PtHfGe (#189); PET-OMat-S (machine-learned potential) (remark: without LO-TO splitting); highest-frequency Γ mode without LO–TO splitting 241 cm^-1